Simulation summary

We ran B3LYP on CaGa2Se2Te2 (space group Cccm) ((001) in-plane biaxial strain of +2.4%) and found that its theoretical smallest direct gap is 2.218 eV.

When WO3 (space group P-42_1m) (ε_biax = +1.5% in the (110) plane, all other strains zero) is calculated with DFT-PBEsol (remark: doubtful), the electron effective mass is 0.35 m0. When unstrained WO3 (P21/c) is measured, the electron mass is 0.9 m_e (298 K, approximate value).